Calculated properties

α-cristobalite SiO2(101) with 4.9 single silanols per nm², etch step (*O)3SiF + HF(g) → (*O)2SiF2 + *OH (HF breaking the Si-O back bond; biaxially strained by +2%), 1.70 nm² cell
functional: transition-state theory on HSE06-D3(BJ)//r2SCAN+rVV10 with a CCSD(T) cluster correction
remark: r2SCAN+rVV10 missed its lab check on barriers; a higher saddle may lie on the way
log10 of the rate of crossing the barrier in s⁻¹ (from the gas at 1 Torr, per free site, 250 °C): -7.7
log10 of the rate of crossing the barrier in s⁻¹ (from the gas at 1 Torr, per free site, 600 °C): -3.6
log10 of the rate constant of crossing the barrier in s⁻¹ (from the adsorbed state, 25 °C): -16.1
log10 of the rate constant of crossing the barrier in s⁻¹ (from the adsorbed state, 250 °C): -3.8
log10 of the rate constant of crossing the barrier in s⁻¹ (from the adsorbed state, 600 °C): 2.8